DFT results

At the PBEsol level, orthorhombic Y2PdCdAl4 (Amm2, no. 38) shows a ρ(300 K) of 36.8 μΩ-cm.
According to PBEsol, orthorhombic MgScB4 (Pmma, no. 51) (2 + 2 superlattice) has a ρ(300 K) of 11.3 μΩ-cm.
At the PBEsol level, tetragonal YPtInAl4 (P4/mmm, no. 123) shows a ρ(300 K) of 17.9 μΩ-cm.
According to PBEsol, tetragonal BaIr2P2 (I4/mmm, no. 139) (on the lattice of BaIr2As2) has a ρ(300 K) of 42.6 μΩ-cm.
According to PBEsol, monoclinic TaRh (P21/m, no. 11) has a ρ(300 K) of 20.2 μΩ-cm.
According to PBEsol, orthorhombic HfCuPtPd (Pmmm, no. 47) has a ρ(300 K) of 34.9 μΩ-cm.
According to PBEsol, tetragonal Zr4Cu (I4/mmm, no. 139) (on the lattice of Zr4Ag) has a ρ(300 K) of 70.3 μΩ-cm.
According to PBEsol, tetragonal VMo (P4/nmm, no. 129) (4 + 4 superlattice) has a ρ(300 K) of 11.2 μΩ-cm.
At the PBEsol level, tetragonal ScIn3 (I4/mmm, no. 139) shows a ρ(300 K) of 15.1 μΩ-cm.
At the PBEsol level, tetragonal BaSr3Pd (I4mm, no. 107) (remark: doubtful) shows a ρ(300 K) of 44.1 μΩ-cm.
At the PBEsol level, AuBe5-type ZrCu5 shows a ρ(300 K) of 35.8 μΩ-cm.
At the r²SCAN level, tetragonal LaRu2GeP (I4mm, no. 107) (on the lattice of SrRu2GeP) shows a ρ(300 K) of 31.3 μΩ-cm.
At the PBEsol level, tetragonal Ti3Sn (I4/mmm, no. 139) shows a ρ(300 K) of 55.6 μΩ-cm.
At the r²SCAN level, rhombohedral Mg5Ag (R32, no. 155) shows a ρ(300 K) of 5.5 μΩ-cm.
At the PBEsol level, trigonal BaMgAu2Ga2 (P-3m1, no. 164) shows a ρ(300 K) of 24.7 μΩ-cm.
According to PBEsol, Mo5W4 (P-3m1) has a ρ(300 K) of 6.1 μΩ-cm.
According to r²SCAN, tetragonal NbPt3 (P4/mmm, no. 123) has a ρ(300 K) of 12.1 μΩ-cm.
At the PBEsol level, trigonal HfNbN2 (P-3m1, no. 164) (on the lattice of HfZrN2) shows a ρ(300 K) of 62.4 μΩ-cm.
According to r²SCAN, Nb4ZnC2S (P-6m2) has a ρ(300 K) of 54.5 μΩ-cm.
At the r²SCAN level, orthorhombic Hf2Zr2CN3 (Pmm2, no. 25) shows a ρ(300 K) of 16.0 μΩ-cm.
At the PBEsol level, orthorhombic LaCuGa (Imm2, no. 44) (on the lattice of LaPdGa) shows a ρ(300 K) of 64.8 μΩ-cm.
At the PBEsol level, trigonal Hf2ZrWN4 (P3m1, no. 156) shows a ρ(300 K) of 80.3 μΩ-cm.
At the PBEsol level, tetragonal CoGa2 (P4/mmm, no. 123) (-2% biaxial strain in the (110) plane) shows a ρ(300 K) of 9.4 μΩ-cm.
At the PBEsol level, cubic CuSn2 (Fm-3m, no. 225) shows a ρ(300 K) of 7.1 μΩ-cm.